First-principles data

Ca6SnPbNF (space group F-43m, #216) by LDA → bulk modulus B_0 55 GPa